Calculated properties

1. gaseous V(SMe)4⁻, triplet, anion of: tetrakis(methanethiolato)vanadium: B2GP-PLYP-D3(BJ)//ωB97X-D3(BJ) (remark: the singlet is spin-contaminated, so the true gap is probably about twice this) ΔE(triplet → singlet) excluding zero-point energy 0.49 eV